{"formula": "clean Mo(110) surface", "case": "inhibitor layer of pyrrole (bound by pyrrole → C4H4N* + ½ H2), A = 1.54 nm² per cell", "xc": "r²SCAN+rVV10", "remark": "this method missed its lab check on layers' densities and losses", "reaction energy per additional molecule on increasing the coverage from 0 to 0.7 nm⁻² [eV]": -2.15, "reaction energy per additional molecule on increasing the coverage from 0.7 to 1.3 nm⁻² [eV]": -2.20, "reaction energy per additional molecule on increasing the coverage from 1.3 to 2 nm⁻² [eV]": -2.19, "reaction energy per additional molecule on increasing the coverage from 2 to 2.6 nm⁻² [eV]": -2.08, "reaction energy per additional molecule on increasing the coverage from 2.6 to 3.3 nm⁻² [eV]": -1.48, "reaction energy per additional molecule on increasing the coverage from 3.3 to 3.9 nm⁻² [eV]": -0.56}
{"formula": "clean Cu(111) surface", "case": "C atom (in C2H5Zn; bonded to 3 H and C) of reacted ZnEt2 (split into C2H5Zn (on Cu) and C2H5 (on Cu)), θ = 0.67 nm⁻²", "xc": "RPBE ΔSCF on r²SCAN+rVV10 geometries", "remark": "not checked against measurements; other products may be lower", "C 1s XPS chemical shift from C bound to 3 H and one C in gas-phase Zn(C2H5)2, with the work function of the surface before adsorption added [eV]": -1.30}
{"formula": "clean Cu2O(111) surface", "case": "ordered monolayer of the amine C12H27N (R-NH2 → RNH2*, R = dodecyl), 4.84 molecules/nm², 3 per cell", "xc": "rev-vdW-DF2", "remark": "not checked against measurements; a non-stoichiometric surface may be more stable; not every molecule is bonded to the surface; includes a rearrangement of the surface", "grafting energy per molecule from the vapour onto the ungrafted surface (favourable when negative) [eV]": -2.20, "areal reaction energy ΔE/A (uncoated surface and gas as reference, ΔE < 0 favorable) [eV/nm²]": -10.7}
{"formula": "γ-indium monoselenide", "sg": "R3m", "case": "interstitial Al atom", "xc": "DD-RSH-CAM", "remark": "the guest may have taken a host atom's site", "dNN(Al–Se) at q = +1 [angstrom]": 2.41}
{"formula": "IGZO", "sg": "P2/m", "case": "pair made of an In vacancy and substitutional N on the O site, Ga and Zn ordered in rows, charge +4, C1 symmetry, local vibrational mode: the 4th highest of 5", "xc": "r2SCAN", "remark": "its lab check passed, but had no case like this; the structure may be metastable in r2SCAN", "harmonic vibrational frequency [cm-1]": 776, "harmonic wavenumber after ¹⁴N → ¹⁵N isotopic substitution at the defect N atom [cm-1]": 756}
{"formula": "hydroxylated monoclinic HfO2 (-111) facet with 2.3 terminal OH and 2.3 μ-OH groups per nm²", "case": "O atom (bonded to C, and to Hf of the surface) of intact adsorbed EtCOOH, θ = 0.76 nm⁻²", "xc": "r²SCAN+rVV10", "remark": "at best metastable, as a reacted form is lower", "bond distance R(O–C) [angstrom]": 1.25, "adsorbate–substrate bond distance d(O–Hf) [angstrom]": 2.19, "vertical position with respect to the top non-H surface atom prior to adsorption [angstrom]": 0.4}
{"formula": "α-cristobalite SiO2(101) with 4.9 single silanols per nm²", "case": "reaction O-SiMe2(NMe2)* + H2 → O-SiHMe2* + HNMe2 (co-reactant's ligand exchange; following O-H* + SiMe2(NMe2)2 → O-SiMe2(NMe2)* + HNMe2; the grafted Si is bonded to one O of the surface), 1.63 nm² cell", "xc": "r²SCAN+rVV10", "new Si-H bond length in the product [angstrom]": 1.49}
{"formula": "an isolated pair of neutral Ca and W atoms", "case": "lowest electronic state found, spin-unrestricted", "xc": "scalar-relativistic ωB97M-V", "remark": "unlike r2SCAN's", "number of spin-up minus spin-down electrons with the atoms 1.4 Å apart": 2, "number of spin-up minus spin-down electrons with the atoms 1.5 Å apart": 2, "number of spin-up minus spin-down electrons with the atoms 1.6 Å apart": 2, "number of spin-up minus spin-down electrons with the atoms 1.8 Å apart": 2}
{"formula": "amorphous phase of In-Ga-Zn-O with 2:1:2 cation stoichiometry", "case": "In atom (with a share of the trapped electrons; neighbours O at 2.14, 2.18, 2.33 and 2.60 Å; nearest metal In at 2.81 Å; 4.12 Å from the defect) at interstitial H (charge -1; as a hydroxyl; nearest metals Zn at 2.3 Å, Zn at 2.4 Å, In at 2.5 Å, In at 2.7 Å and In at 3.3 Å)", "xc": "r2SCAN", "remark": "a learned potential made the glass; metals trap two of the electrons, and in HSE06 such forms are almost never as stable as charge +1; includes a lasting rearrangement of the glass", "change in atomic-sphere s occupancy Δns (same atom, with the defect minus without)": 0.15}
{"formula": "m-zirconium dioxide", "case": "substitutional Se on the O site, charge-state-specific ground-state geometry", "xc": "HSE06", "remark": "not checked against measurements", "lowest diagonal component of the elastic dipole tensor in its principal axes, for charge state +2 and a Fermi level at the valence band edge (positive if it swells the crystal) [eV]": 12.7, "middle eigenvalue of the elastic dipole tensor, charge state +2, EF at the valence band maximum (positive for lattice expansion) [eV]": 15.6, "maximum principal elastic dipole, charge +2, EF − E_VBM = 0 (positive for expansion) [eV]": 17.3}
{"formula": "neutral Zn atom interacting with a neutral Rh atom in vacuum", "case": "lowest potential curve found, separated-atom asymptote set to zero", "xc": "scalar-relativistic r²SCAN", "remark": "not checked against measurements", "interaction energy at a separation of 0.7 Å [eV]": 599.6, "interaction energy at a separation of 0.8 Å [eV]": 355.4, "interaction energy at a separation of 0.9 Å [eV]": 219.5, "interaction energy at a separation of 1 Å [eV]": 137.7, "interaction energy at a separation of 1.1 Å [eV]": 86.74, "interaction energy at a separation of 1.2 Å [eV]": 54.80}
{"formula": "atomic H adsorbed on GaAs(100)-(2×2), ending in As dimers with one H each", "case": "θ = 0.78 nm⁻²", "xc": "RPBE-D3//r²SCAN+rVV10", "remark": "not checked against measurements; at best metastable, as a reacted form is lower in r2SCAN+rVV10; a bond of the surface opens", "ΔE_ads (negative means binding) [eV]": -1.52, "E(adsorbate/surface) − E(surface) − ½E(H2) [eV]": 0.77}
{"formula": "gaseous HfH2F⁻", "case": "singlet, anion of: fluorodihydridohafnium", "xc": "ωB97X-D3(BJ)", "hafnium–hydrogen distance (centre to ligand) [angstrom]": 1.928, "interatomic distance d(Hf-F) [angstrom]": 1.937, "angle subtended at Hf by F and H [°]": 112, "angle subtended at Hf by two H atoms [°]": 136}
{"formula": "one nickel atom on an unsupported hexagonal BN monolayer with a 21.8° tilt boundary of five- and seven-membered rings, with N-N bonds", "xc": "HSE06+rVV10 on r²SCAN+rVV10 geometries", "remark": "the same calculation in r2SCAN+rVV10 missed its lab check", "binding energy at the most stable site, relative to the free atom (positive = bound) [eV]": 1.30, "transition-state energy relative to the isolated atom, for passage through the sheet [eV]": 1.11, "energy at the most stable site relative to an adatom on the pristine sheet [eV]": -1.06, "energy at the top of the pass-through path measured from the adatom state on the pristine monolayer [eV]": 1.34}
{"formula": "2H-tungsten disulphide", "case": "substitutional Ge on the W site", "xc": "r²SCAN+rVV10 with HSE06 band edges", "E_ZPL (hole capture, initial charge -2) [eV]": 0.92, "structural relaxation energy after a defect of charge -2 captures a hole [eV]": 0.04, "300 K emission peak width (FWHM) for capture of a VBM hole by the -2 charge state [eV]": 0.10}
{"formula": "Sn adatom on a freestanding 2H-MoS2 monolayer", "xc": "rev-vdW-DF2", "remark": "not checked against measurements", "binding energy of the free neutral atom to the sheet (positive if bound) [eV]": 1.22}